Calculated properties

According to ωB97M-V/SMD//B3LYP-D4 with no outer waters, aqueous-phase [Fe(CH₂N₄)(OH)(H₂O)₄]2+ (octahedral, sextet, ligand bound by 1 ring N, protonated at ring N; ligand, in any protonation state: tetrazolate) has a Wiberg bond order of the Fe–N(ring) bond of 0.24, a WBI(Fe–OH) of 0.72, a smallest WBI between Fe and a coordinated water molecule of 0.16 and a highest Wiberg bond index (WBI) between Fe and a coordinated water molecule of 0.22. According to r2SCAN+rVV10//rev-vdW-DF2, the surface reaction SiH₂Cl₂* → SiH₂Cl* + Cl* on the Ni-terminated δ-Ni₂Si(100) surface (axes b < a < c) (remark: the same calculation in rev-vdW-DF2 missed its lab check; it probably has a faster way to split) has a forward barrier Ea,fwd, referenced to the adsorbed reactant of 0.66 eV and an energy of the activated complex relative to the reactant in the gas phase of -1.49 eV. At the HSE06 ΔSCF on r2SCAN+rVV10 geometries level, a C atom (in CF; bonded to F, and to O and Al of the surface) of reacted CF2 (split into CF (on Al and O) and F (on Al)) on clean α-Al₂O₃(0001) (adsorbed at an areal density of 0.73/nm²) (remark: its lab check passed, but had no case like this; other products may be lower; less sure, as electrons probably drifted into a level that the hole pulls down) shows a C 1s binding energy (referenced to the vacuum level of the adsorbate-free surface, calibrated to one measured line) of 294.31 eV. At the rev-vdW-DF2 level, NiI on the (111) surface of nickel shows a net QTAIM charge on the adsorbate of -0.04 e, a ΔWF on adsorption, 0.85 nm² per adsorbate of -0.54 eV and a harmonic ν_max of the adsorbate of 205 cm^-1. At the r2SCAN meta-GGA level, Ag solute at the Σ13(510)[001] symmetric tilt grain boundary of fcc Cu (replacing Cu, 1.02 solute atoms per nm²) shows a closest Ag-Cu approach of 2.66 angstrom, a net atomic charge of the Ag solute from Bader analysis of -0.02 e and an expansion normal to the boundary relative to the clean boundary of 0.03 angstrom. According to ωB97X-D3(BJ), gaseous SeCl(NHMe)⁺ (doublet, cation of: chloro(methylamido)selenium) has a Se Hirshfeld charge of 0.54 e, a Cl Hirshfeld charge of 0.12 e, a Hirshfeld charge on the methylamido ligand of 0.35 e, a Se Hirshfeld spin population of 0.48, a Cl Hirshfeld spin population of 0.08 and a Hirshfeld spin population on the methylamido ligand of 0.44. At the collision-limit rate theory on PW6B95-D3(BJ)//ωB97X-D3(BJ) level, the bimolecular oxidative-addition reaction between RhH(CO)₃(g) and SiH₂Cl₂(g) producing RhH₂(SiHCl₂)(CO)₃(g) (remark: the same calculation in ωB97M-V missed its lab check on rates; no saddle was found, and the real rate may be far lower; may be far slower at low pressure) shows an upper limit to log₁₀ k at 100 °C (high-pressure limit, k in cm³ molecule⁻¹ s⁻¹) of -9.6, an upper limit to log₁₀ k at 200 °C (high-pressure limit, k in cm³ molecule⁻¹ s⁻¹) of -9.6, an upper limit to log₁₀ k at 300 °C (high-pressure limit, k in cm³ molecule⁻¹ s⁻¹) of -10.1 and an upper limit to log₁₀ k at 400 °C (high-pressure limit, k in cm³ molecule⁻¹ s⁻¹) of -10.7. At the ωB97X-D3(BJ) level, gaseous Co(OH) (name: hydroxocobalt) shows a Co Hirshfeld charge of 0.28 e, a net Hirshfeld charge of the hydroxide ligand of -0.28 e, a Co Hirshfeld spin population of 1.91 and a Hirshfeld ρs(OH ligand) of 0.09. At the r2SCAN+rVV10//rev-vdW-DF2 level, Rh(211) with adsorbed BH₂OC(CF₃)(CHC(CF₃)(O)) (remark: the same calculation in rev-vdW-DF2 missed its lab check; the slab's lower magnetic state isn't used) shows an E_ads (negative if bound) of -3.69 eV and a ΔE_form against gas-phase BH₃, H₂O, CH₄, HF and H₂ of 5.29 eV. According to r2SCAN meta-GGA, polar orthorhombic (Pca21) ZrO2 with Se on 6.25% of the anion sites (stress-free, Zr32O60Se4 cell) (remark: not checked against measurements) has a Hill-averaged bulk modulus of 178 GPa and a shear modulus G (VRH) of 81 GPa. At the scalar-relativistic MP2 level, the isolated neutral Mg–Tl diatomic system (lowest-energy state found, classical scattering from the repulsive branch, as a function of c.m. collision energy) (remark: not checked against measurements) shows a momentum-transfer cross section at 100 eV of 4.07 Å², a momentum-transfer cross section at 300 eV of 2.49 Å² and a momentum-transfer cross section at 1000 eV of 1.27 Å². At the r2SCAN meta-GGA level, the B–F complex (BGa–FN) in gallium mononitride (charge 0, C3v symmetry, local vibrational mode: the 3rd highest of 5) (remark: may lie within the host's longitudinal optical band) shows a harmonic vibrational wavenumber of 778 cm^-1. According to LAK on r2SCAN geometries, an O atom (neighbours Ga at 1.87 Å (which has 3 O), Ga at 1.89 Å (4 O), In at 2.21 Å (5 O); 2.8 Å from the defect) at an O vacancy (charge +1; the missing O was bonded to 3 Ga; nearest metals Ga at 1.7 Å, Ga at 2.1 Å, Ga at 2.4 Å, Ga at 3.4 Å and In at 3.6 Å) in amorphous In-Ga-Zn oxide (In:Ga:Zn = 1:4:1) (remark: a learned potential made the glass; this form is never the stable one in HSE06) has a spin-up minus spin-down s-electron count in the atomic PAW sphere of 0.005 electrons and a l = 1 projected spin population in the atom's PAW augmentation sphere of 0.035 electrons. According to HSE06 hybrid DFT, a Li interstitial defect (Liᵢ) in zinc monoxide (remark: a lower state may be missing; this method missed its lab check) has a highest stable charge state of 1 e and a lower end of the stable charge-state range of 0.00 e. At the rev-vdW-DF2 level, the AbC/AcB structure of antiparallel (AP) bilayer SnSe₂ (site order bottom to top, uppercase = anion, symmetric double-gate doping, Tel = 300 K, fixed ions) (remark: not checked against measurements; rough if the carriers fill a light pocket) shows an electron chemical potential referenced to the valence band maximum (VBM) at a hole density p2D = 3×10¹³ cm⁻² of 1 meV, an electron chemical potential referenced to the valence band maximum (VBM) at a hole density p2D = 1×10¹³ cm⁻² of 37 meV, an electron chemical potential referenced to the valence band maximum (VBM) at a hole density p2D = 0.3×10¹³ cm⁻² of 70 meV, an electron chemical potential referenced to the conduction band minimum (CBM) at n2D = 0.3×10¹³ cm⁻² of -36 meV, an electron chemical potential referenced to the conduction band minimum (CBM) at n2D = 1×10¹³ cm⁻² of 5 meV and an electron chemical potential referenced to the conduction band minimum (CBM) at n2D = 3×10¹³ cm⁻² of 63 meV. According to PBE0-D3(BJ)//ωB97X-D3(BJ), the gas-phase reaction Al(CH3CH(CH3)O)(CH3)2 + HOSiH2OSiH2OH → Al(OSiH2OSiH2OH)(CH3)2 + CH3CH(CH3)OH (second reactant: a molecular model of a pair of neighbouring silanols; surface modeled: silica) (remark: not checked against measurements; the new group bends back onto the metal, which a surface may not allow) has a ΔrH(298 K) of -81.3 kJ mol⁻¹.